Calculated properties

| Formula | Symmetry | Case | Method | Remark | Electron effective mass [mₑ] |
|---|---|---|---|---|---|
| AuCuIn2O4 | C2/m | -2.4% uniaxial strain parallel to [100] | vdW-DF | - | 0.54 |
| CrSBr | Pmmn | - | rev-vdW-DF2 | doubtful: the gap is so narrow that the bands may be inverted | 0.40 |